Computed values

crystal  symmetry  system  method  remark  energy relative to the P3m1 structure [meV/atom]
4H-SiC  -  started as P63mc (form 2)  r2SCAN+D4  doubtful: it includes the strain energy of another functional's geometry  0.21
2H-CuAlO2  P6_3/mmc  -  PBE+U  doubtful: it includes the strain energy of another functional's geometry  -402.3